Simulation summary

DD-PBE0 on HSE06 geometries gives a H_i-Al_Si pair in α-quartz silicon dioxide (charge +1, spin 1/2, about C1 symmetry, nucleus: O with 2 Si at 1.59 to 1.63 Å, 2.62 Å from the atom with the most spin) (remark: HSE06, which gave the structure, may spread the hole too far) an isotropic ¹⁷O HFCC of -1.10 MHz, an anisotropic ¹⁷O hyperfine coupling constant b (A∥ = a + 2b) of -3.79 MHz, a ¹⁷O nuclear quadrupole coupling e²Qq/h of -5.30 MHz and an integrated spin magnetization in the atom's Voronoi volume of 0.018 electrons.

HSE06 predicts that C on O's site in monoclinic HfO2 [P21/c] (charge -1, spin 1/2, on the O site with 4 Hf at a mean 2.20 Å, about C1 symmetry, nucleus: O with 4 Hf at 2.12 to 2.29 Å, 2.68 Å from the atom with the most spin) (remark: this charge is never the stable one) has an isotropic ¹⁷O HFCC of -18.1 MHz, an anisotropic ¹⁷O hyperfine coupling constant b (A∥ = a + 2b) of -5.29 MHz, a ¹⁷O nuclear quadrupole coupling e²Qq/h of -0.76 MHz, an asymmetry parameter of the electric-field-gradient (EFG) tensor of 0.65, an integrated spin magnetization in the atom's Voronoi volume of 0.035 electrons and a local s-channel spin population (PAW-sphere projection) of 0.002 electrons.

PBEsol on HSE06 geometries gives C_Al in corundum (aluminium oxide) (charge 0, spin 1/2, about C3 symmetry, nucleus: O with 1 C at 1.40 Å and 3 Al at 1.95 to 2.19 Å, 1.4 Å from the atom with the most spin, mean of 3 alike) an isotropic ¹⁷O HFCC of -31.3 MHz, an anisotropic ¹⁷O hyperfine coupling constant b (A∥ = a + 2b) of -11.5 MHz, a ¹⁷O nuclear quadrupole coupling e²Qq/h of -8.72 MHz and an integrated spin magnetization in the atom's Voronoi volume of 0.066 electrons.